formula, space group, theory, mean density of states in a window of roughly ±0.4 eV centred on EF [states/eV per atom], DOS spin polarization near EF [%], largest local magnetic moment (spin contribution) [μ_B]
VPtSSe3, Cm, rVV10, 0.454, 53.50, 1.042